Computed values

We ran r2SCAN meta-GGA on an O atom (bonded to 2 In and 1 Zn; 2.67 Å from the defect) at an O vacancy holding two H (charge +2; as one H on metal and a hydroxyl; the missing O was bonded to 3 In and 1 Ga; nearest metals Ga at 1.8 Å, In at 2.3 Å, In at 2.3 Å, In at 2.3 Å and In at 3.5 Å) in a-In–Ga–Zn–O with cation ratio In:Ga:Zn = 5:1:3 (remark: not checked against measurements; a learned potential made the glass; without the cell's charged background, about 0.2 eV higher per unit of positive charge; with the core hole its sign may differ) and found that its initial-state O 1s core-level shift (CLS) from the mean O binding energy in the defect-free film is -0.18 eV and its initial-state O 1s core-level binding energy shift relative to the same atom in the defect-free structure is -0.12 eV.
When an O atom (bonded to 1 In and 3 Zn; 2.62 Å from the defect) at an O vacancy holding two H (charge +2; as one H on metal and a hydroxyl; the missing O was bonded to 3 In and 1 Zn; nearest metals Zn at 1.9 Å, In at 2.2 Å, In at 2.2 Å, In at 2.7 Å and Zn at 3.3 Å) in non-crystalline In-Zn oxide of metal composition In:Zn = 1:1 is calculated with r2SCAN meta-GGA (remark: not checked against measurements; a learned potential made the glass; the structure isn't a minimum in HSE06; without the cell's charged background, about 0.2 eV higher per unit of positive charge; with the core hole its sign may differ), the initial-state O 1s core-level shift (CLS) from the mean O binding energy in the defect-free film is 0.15 eV and the initial-state O 1s core-level binding energy shift relative to the same atom in the defect-free structure is 0.22 eV.
We ran r2SCAN meta-GGA on an O atom (bonded to 4 Zn; 3.38 Å from the defect) at an O vacancy holding two H (charge +2; as one H on metal and a hydroxyl; the missing O was bonded to 2 In and 2 Zn; nearest metals Zn at 1.8 Å, In at 2.1 Å, In at 2.4 Å, Zn at 3.0 Å and Ga at 3.4 Å) in a-In–Ga–Zn–O with cation ratio In:Ga:Zn = 1:1:2 (remark: not checked against measurements; a learned potential made the glass; without the cell's charged background, about 0.2 eV higher per unit of positive charge; with the core hole its sign may differ) and found that its initial-state O 1s core-level shift (CLS) from the mean O binding energy in the defect-free film is 0.00 eV and its initial-state O 1s core-level binding energy shift relative to the same atom in the defect-free structure is 0.18 eV.
When an O atom (bonded to 3 Ga; 2.65 Å from the defect) at an O vacancy holding two H (charge 0; as two H on metals; the missing O was bonded to 1 Ga and 2 Zn; nearest metals Ga at 1.8 Å, Zn at 2.0 Å, Zn at 2.8 Å, In at 2.9 Å and Ga at 3.7 Å) in reduced-density amorphous InGaZnO$_4$ (ρ = 4.75 g cm⁻³) is calculated with r2SCAN meta-GGA (remark: not checked against measurements; a learned potential made the glass; with the core hole its sign may differ), the initial-state O 1s core-level shift (CLS) from the mean O binding energy in the defect-free film is -0.24 eV and the initial-state O 1s core-level binding energy shift relative to the same atom in the defect-free structure is -0.58 eV.
When an O atom (bonded to 4 In; 2.96 Å from the defect) at an O vacancy holding one H (charge -1; as H on metal; the missing O was bonded to 3 In and 1 Ga; nearest metals Ga at 1.7 Å, In at 2.4 Å, In at 2.6 Å, In at 2.9 Å and In at 3.4 Å) in a-In–Ga–Zn–O with cation ratio In:Ga:Zn = 3:1:1 is calculated with r2SCAN meta-GGA (remark: not checked against measurements; a learned potential made the glass; it may ionize in a larger cell; metals trap two of the electrons, and in HSE06 such forms are almost never as stable as charge +1; includes a lasting rearrangement of the glass; without the cell's charged background, about 0.2 eV higher per unit of positive charge; with the core hole its sign may differ), the initial-state O 1s core-level shift (CLS) from the mean O binding energy in the defect-free film is 0.06 eV and the initial-state O 1s core-level binding energy shift relative to the same atom in the defect-free structure is 0.09 eV.
When an O atom (bonded to 2 Ga; 3.18 Å from the defect) at an O vacancy holding two H (charge 0; as two H on metals; the missing O was bonded to 3 Ga; nearest metals Ga at 1.6 Å, Ga at 2.0 Å, Ga at 2.1 Å, Ga at 3.5 Å and Ga at 3.5 Å) in non-crystalline Ga-Zn oxide of metal composition Ga:Zn = 5:1 is calculated with r2SCAN meta-GGA (remark: not checked against measurements; a learned potential made the glass; with the core hole its sign may differ), the initial-state O 1s core-level shift (CLS) from the mean O binding energy in the defect-free film is -0.85 eV and the initial-state O 1s core-level binding energy shift relative to the same atom in the defect-free structure is 0.06 eV.
When an O atom (bonded to 1 In and 3 Zn; 3.68 Å from the defect) at interstitial H (charge -1; as a hydroxyl; nearest metals In at 2.5 Å, In at 2.6 Å, Zn at 2.6 Å, Zn at 2.7 Å and In at 2.9 Å) in amorphous In-Ga-Zn oxide (In:Ga:Zn = 5:1:6) is calculated with r2SCAN meta-GGA (remark: not checked against measurements; a learned potential made the glass; it may ionize in a larger cell; metals trap two of the electrons, and in HSE06 such forms are almost never as stable as charge +1; includes a lasting rearrangement of the glass; without the cell's charged background, about 0.2 eV higher per unit of positive charge; with the core hole its sign may differ), the initial-state O 1s core-level shift (CLS) from the mean O binding energy in the defect-free film is -0.44 eV and the initial-state O 1s core-level binding energy shift relative to the same atom in the defect-free structure is -0.18 eV.
We ran r2SCAN meta-GGA on an O atom (bonded to 1 Ga and 3 Zn; 3.18 Å from the defect) at interstitial H (charge -1; as a hydroxyl; nearest metals Ga at 2.4 Å, Zn at 2.5 Å, Zn at 2.6 Å, Zn at 2.7 Å and Ga at 2.9 Å) in a-In–Ga–Zn–O with cation ratio In:Ga:Zn = 1:3:6 (remark: not checked against measurements; a learned potential made the glass; metals trap two of the electrons, and in HSE06 such forms are almost never as stable as charge +1; includes a lasting rearrangement of the glass; without the cell's charged background, about 0.2 eV higher per unit of positive charge; with the core hole its sign may differ) and found that its initial-state O 1s core-level shift (CLS) from the mean O binding energy in the defect-free film is 0.24 eV and its initial-state O 1s core-level binding energy shift relative to the same atom in the defect-free structure is 0.25 eV.
We ran r2SCAN meta-GGA on an O atom (bonded to 2 In and 1 Zn; 3.88 Å from the defect) at interstitial H (charge +1; as a hydroxyl; nearest metals Zn at 2.3 Å, Zn at 2.4 Å, In at 2.7 Å, In at 2.8 Å and Ga at 2.9 Å) in amorphous In-Ga-Zn oxide (In:Ga:Zn = 4:2:3) (remark: not checked against measurements; a learned potential made the glass; the structure isn't a minimum in HSE06; includes a lasting rearrangement of the glass; without the cell's charged background, about 0.2 eV higher per unit of positive charge; with the core hole its sign may differ) and found that its initial-state O 1s core-level shift (CLS) from the mean O binding energy in the defect-free film is 0.10 eV and its initial-state O 1s core-level binding energy shift relative to the same atom in the defect-free structure is 0.00 eV.
We ran r2SCAN meta-GGA on an O atom (bonded to 3 Ga; 2.69 Å from the defect) at an O vacancy holding two H (charge 0; as two H on metals; the missing O was bonded to 3 Ga; nearest metals Ga at 1.8 Å, Ga at 1.8 Å, Ga at 2.5 Å, Ga at 3.1 Å and Ga at 3.5 Å) in amorphous Ga2O3 (remark: not checked against measurements; a learned potential made the glass; with the core hole its sign may differ) and found that its initial-state O 1s core-level shift (CLS) from the mean O binding energy in the defect-free film is -0.34 eV and its initial-state O 1s core-level binding energy shift relative to the same atom in the defect-free structure is 0.00 eV.
We ran r2SCAN meta-GGA on an O atom (bonded to 2 In and 1 Ga; 2.77 Å from the defect) at an O vacancy holding one H (charge +1; as H on metal; the missing O was bonded to 2 In, 1 Ga and 1 Zn; nearest metals Ga at 1.7 Å, In at 2.1 Å, In at 2.6 Å, Zn at 2.6 Å and Ga at 3.7 Å) in a-In–Ga–Zn–O with cation ratio In:Ga:Zn = 1:3:2 (remark: not checked against measurements; a learned potential made the glass; without the cell's charged background, about 0.2 eV higher per unit of positive charge; with the core hole its sign may differ) and found that its initial-state O 1s core-level shift (CLS) from the mean O binding energy in the defect-free film is 0.10 eV and its initial-state O 1s core-level binding energy shift relative to the same atom in the defect-free structure is 0.06 eV.
We ran r2SCAN meta-GGA on an O atom (bonded to 2 In and 1 Ga; to 2 In and 2 Ga without the defect; 2.41 Å from the defect) at an O vacancy holding one H (charge +1; as H on metal; the missing O was bonded to 1 In and 2 Ga; nearest metals Ga at 1.7 Å, Ga at 1.9 Å, In at 2.2 Å, Ga at 3.4 Å and In at 3.4 Å) in a-In–Ga–Zn–O with cation ratio In:Ga:Zn = 1:4:1 (remark: not checked against measurements; a learned potential made the glass; without the cell's charged background, about 0.2 eV higher per unit of positive charge; with the core hole its sign may differ) and found that its initial-state O 1s core-level shift (CLS) from the mean O binding energy in the defect-free film is 0.15 eV and its initial-state O 1s core-level binding energy shift relative to the same atom in the defect-free structure is 0.28 eV.
When an O atom (bonded to 1 Ga and 3 Zn; 3.45 Å from the defect) at an O vacancy holding one H (charge -1; as H on metal; the missing O was bonded to 2 Ga and 2 Zn; nearest metals Ga at 1.1 Å, Ga at 1.7 Å, Zn at 2.5 Å, Ga at 3.2 Å and Zn at 3.4 Å) in amorphous Ga-Zn oxide (Ga:Zn = 2:1) is calculated with r2SCAN meta-GGA (remark: not checked against measurements; a learned potential made the glass; metals trap two of the electrons, and in HSE06 such forms are almost never as stable as charge +1; includes a lasting rearrangement of the glass; without the cell's charged background, about 0.2 eV higher per unit of positive charge; with the core hole its sign may differ), the initial-state O 1s core-level shift (CLS) from the mean O binding energy in the defect-free film is -0.40 eV and the initial-state O 1s core-level binding energy shift relative to the same atom in the defect-free structure is 0.33 eV.
When an O atom (bonded to 1 In, 1 Ga and 2 Zn; 3.51 Å from the defect) at interstitial H (charge +1; as a hydroxyl; nearest metals Zn at 2.3 Å, Zn at 2.4 Å, In at 2.6 Å, In at 2.6 Å and In at 2.8 Å) in a-In–Ga–Zn–O with cation ratio In:Ga:Zn = 3:1:2 is calculated with r2SCAN meta-GGA (remark: not checked against measurements; a learned potential made the glass; without the cell's charged background, about 0.2 eV higher per unit of positive charge; with the core hole its sign may differ), the initial-state O 1s core-level shift (CLS) from the mean O binding energy in the defect-free film is 0.89 eV and the initial-state O 1s core-level binding energy shift relative to the same atom in the defect-free structure is 0.13 eV.
When an O atom (bonded to 3 In and 1 Zn; 3.47 Å from the defect) at an O vacancy holding two H (charge +2; as one H on metal and a hydroxyl; the missing O was bonded to 2 In and 2 Zn; nearest metals In at 2.0 Å, Zn at 2.1 Å, In at 2.7 Å, Zn at 3.3 Å and Zn at 3.4 Å) in non-crystalline In-Zn oxide of metal composition In:Zn = 2:1 is calculated with r2SCAN meta-GGA (remark: not checked against measurements; a learned potential made the glass; without the cell's charged background, about 0.2 eV higher per unit of positive charge; with the core hole its sign may differ), the initial-state O 1s core-level shift (CLS) from the mean O binding energy in the defect-free film is -0.25 eV and the initial-state O 1s core-level binding energy shift relative to the same atom in the defect-free structure is 0.10 eV.
When an O atom (bonded to 4 Zn; 2.99 Å from the defect) at interstitial H (charge +1; as a hydroxyl; nearest metals Ga at 2.4 Å, Zn at 2.4 Å, Zn at 2.4 Å, Zn at 2.7 Å and Zn at 2.9 Å) in amorphous Ga-Zn oxide (Ga:Zn = 1:2) is calculated with r2SCAN meta-GGA (remark: not checked against measurements; a learned potential made the glass; includes a lasting rearrangement of the glass; without the cell's charged background, about 0.2 eV higher per unit of positive charge; with the core hole its sign may differ), the initial-state O 1s core-level shift (CLS) from the mean O binding energy in the defect-free film is -0.31 eV and the initial-state O 1s core-level binding energy shift relative to the same atom in the defect-free structure is -0.24 eV.
When an O atom (bonded to 1 In and 3 Zn; 2.95 Å from the defect) at an O vacancy (charge 0; the missing O was bonded to 4 Zn; nearest metals Zn at 1.7 Å, Zn at 1.9 Å, Zn at 1.9 Å, Zn at 3.0 Å and In at 3.4 Å) in a-In–Ga–Zn–O with cation ratio In:Ga:Zn = 1:1:4 is calculated with r2SCAN meta-GGA (remark: not checked against measurements; a learned potential made the glass; with the core hole its sign may differ), the initial-state O 1s core-level shift (CLS) from the mean O binding energy in the defect-free film is 0.14 eV and the initial-state O 1s core-level binding energy shift relative to the same atom in the defect-free structure is 0.02 eV.
We ran r2SCAN meta-GGA on an O atom (bonded to 2 In and 1 Ga; 2.79 Å from the defect) at interstitial H (charge -1; as H on metal; nearest metals Ga at 1.6 Å, Ga at 2.4 Å, Ga at 2.7 Å, Ga at 2.8 Å and Zn at 3.4 Å) in a-In–Ga–Zn–O with cation ratio In:Ga:Zn = 1:2:1 (remark: not checked against measurements; a learned potential made the glass; usually not the lowest form at this charge; without the cell's charged background, about 0.2 eV higher per unit of positive charge; with the core hole its sign may differ) and found that its initial-state O 1s core-level shift (CLS) from the mean O binding energy in the defect-free film is -0.47 eV and its initial-state O 1s core-level binding energy shift relative to the same atom in the defect-free structure is -0.09 eV.
We ran r2SCAN meta-GGA on an O atom (bonded to 3 In; 3.05 Å from the defect) at interstitial H (charge -1; as H on metal; nearest metals Ga at 1.7 Å, In at 1.7 Å, Ga at 2.6 Å, In at 2.9 Å and In at 3.4 Å) in non-crystalline In-Ga oxide of metal composition In:Ga = 3:1 (remark: not checked against measurements; a learned potential made the glass; usually not the lowest form at this charge; includes a lasting rearrangement of the glass; without the cell's charged background, about 0.2 eV higher per unit of positive charge; with the core hole its sign may differ) and found that its initial-state O 1s core-level shift (CLS) from the mean O binding energy in the defect-free film is -0.25 eV and its initial-state O 1s core-level binding energy shift relative to the same atom in the defect-free structure is 0.03 eV.
When an O atom (bonded to 1 In and 3 Zn; 3.09 Å from the defect) at interstitial H (charge -1; as H on metal; nearest metals Zn at 1.6 Å, Zn at 1.9 Å, In at 2.7 Å, Zn at 2.9 Å and Zn at 2.9 Å) in non-crystalline In-Zn oxide of metal composition In:Zn = 1:3 is calculated with r2SCAN meta-GGA (remark: not checked against measurements; a learned potential made the glass; usually not the lowest form at this charge; includes a lasting rearrangement of the glass; without the cell's charged background, about 0.2 eV higher per unit of positive charge; with the core hole its sign may differ), the initial-state O 1s core-level shift (CLS) from the mean O binding energy in the defect-free film is 0.21 eV and the initial-state O 1s core-level binding energy shift relative to the same atom in the defect-free structure is 0.11 eV.
When an O atom (bonded to 3 In; 3.28 Å from the defect) at an O vacancy holding two H (charge +2; as one H on metal and a hydroxyl; the missing O was bonded to 2 In, 1 Ga and 1 Zn; nearest metals Zn at 1.9 Å, In at 2.2 Å, Ga at 2.4 Å, In at 2.6 Å and Zn at 3.2 Å) in a-In–Ga–Zn–O with cation ratio In:Ga:Zn = 2:1:2 is calculated with r2SCAN meta-GGA (remark: not checked against measurements; a learned potential made the glass; without the cell's charged background, about 0.2 eV higher per unit of positive charge; with the core hole its sign may differ), the initial-state O 1s core-level shift (CLS) from the mean O binding energy in the defect-free film is -0.14 eV and the initial-state O 1s core-level binding energy shift relative to the same atom in the defect-free structure is 0.23 eV.
When an O atom (bonded to 2 Ga and 2 Zn; 3.00 Å from the defect) at an O vacancy holding one H (charge -1; as H on metal; the missing O was bonded to 1 Ga and 3 Zn; nearest metals Ga at 1.5 Å, Zn at 1.7 Å, Zn at 1.8 Å, Zn at 2.0 Å and Ga at 3.3 Å) in non-crystalline Ga-Zn oxide of metal composition Ga:Zn = 1:1 is calculated with r2SCAN meta-GGA (remark: not checked against measurements; a learned potential made the glass; metals trap two of the electrons, and in HSE06 such forms are almost never as stable as charge +1; without the cell's charged background, about 0.2 eV higher per unit of positive charge; with the core hole its sign may differ), the initial-state O 1s core-level shift (CLS) from the mean O binding energy in the defect-free film is 0.26 eV and the initial-state O 1s core-level binding energy shift relative to the same atom in the defect-free structure is 0.11 eV.
When an O atom (neighbours Ga at 1.96 Å (which has 5 O), In at 2.19 Å (6 O), In at 2.19 Å (5 O), In at 2.32 Å (7 O); 3.99 Å from the defect) at an O vacancy holding one H (charge -1; as H on metal; the missing O was bonded to 3 In and 1 Zn; nearest metals Ga at 1.7 Å, In at 1.7 Å, In at 2.5 Å, In at 2.9 Å and Zn at 3.2 Å) in amorphous In-Ga-Zn oxide (In:Ga:Zn = 4:1:1) is calculated with r2SCAN meta-GGA (remark: not checked against measurements; a learned potential made the glass; metals trap two of the electrons, and in HSE06 such forms are almost never as stable as charge +1; without the cell's charged background, about 0.2 eV higher per unit of positive charge; with the core hole its sign may differ), the initial-state O 1s core-level shift (CLS) from the mean O binding energy in the defect-free film is -0.42 eV and the initial-state O 1s core-level binding energy shift relative to the same atom in the defect-free structure is -0.53 eV.
We ran r2SCAN meta-GGA on an O atom (neighbours Zn at 1.95 Å (which has 4 O), In at 2.13 Å (4 O), In at 2.17 Å (5 O), In at 2.29 Å (5 O); 2.46 Å from the defect) at an O vacancy holding one H (charge +1; as H on metal; the missing O was bonded to 3 In; nearest metals In at 1.8 Å, In at 2.2 Å, In at 2.3 Å, In at 3.2 Å and In at 3.6 Å) in a-In–Ga–Zn–O with cation ratio In:Ga:Zn = 10:1:1 (remark: not checked against measurements; a learned potential made the glass; without the cell's charged background, about 0.2 eV higher per unit of positive charge; with the core hole its sign may differ) and found that its initial-state O 1s core-level shift (CLS) from the mean O binding energy in the defect-free film is 0.55 eV and its initial-state O 1s core-level binding energy shift relative to the same atom in the defect-free structure is 0.49 eV.
When an O atom (bonded to 2 In and 1 Ga; 3.54 Å from the defect) at interstitial H (charge -1; as a hydroxyl; nearest metals Ga at 2.5 Å, Ga at 2.7 Å, In at 2.8 Å, In at 3.0 Å and Ga at 3.2 Å) in amorphous In-Ga-Zn oxide (In:Ga:Zn = 2:3:1) is calculated with r2SCAN meta-GGA (remark: not checked against measurements; a learned potential made the glass; it may ionize in a larger cell; metals trap two of the electrons, and in HSE06 such forms are almost never as stable as charge +1; without the cell's charged background, about 0.2 eV higher per unit of positive charge; with the core hole its sign may differ), the initial-state O 1s core-level shift (CLS) from the mean O binding energy in the defect-free film is -0.58 eV and the initial-state O 1s core-level binding energy shift relative to the same atom in the defect-free structure is -0.31 eV.
When an O atom (bonded to 2 In and 2 Ga; 3.17 Å from the defect) at an O vacancy (charge 0; the missing O was bonded to 3 In and 1 Ga; nearest metals Ga at 1.8 Å, In at 1.8 Å, In at 2.2 Å, In at 2.5 Å and Ga at 3.3 Å) in non-crystalline In-Ga oxide of metal composition In:Ga = 1:1 is calculated with r2SCAN meta-GGA (remark: not checked against measurements; a learned potential made the glass; with the core hole its sign may differ), the initial-state O 1s core-level shift (CLS) from the mean O binding energy in the defect-free film is 0.26 eV and the initial-state O 1s core-level binding energy shift relative to the same atom in the defect-free structure is 0.12 eV.
We ran r2SCAN meta-GGA on an O atom (bonded to 1 In, 2 Ga and 1 Zn; to 1 In and 2 Ga without the defect; 3.43 Å from the defect) at interstitial H (charge +1; as a hydroxyl; nearest metals Zn at 2.5 Å, Zn at 2.7 Å, Ga at 2.8 Å, In at 2.8 Å and In at 2.9 Å) in a-In–Ga–Zn–O with cation ratio In:Ga:Zn = 2:2:1 (remark: not checked against measurements; a learned potential made the glass; without the cell's charged background, about 0.2 eV higher per unit of positive charge; with the core hole its sign may differ) and found that its initial-state O 1s core-level shift (CLS) from the mean O binding energy in the defect-free film is 0.23 eV and its initial-state O 1s core-level binding energy shift relative to the same atom in the defect-free structure is 0.15 eV.